Computed values

## ordered In0.25Ga0.75Sb in I-42m, tetragonal
PET-OMAD-S+D3(BJ) (machine-learned potential) results
volume: 28.9 Å³/atom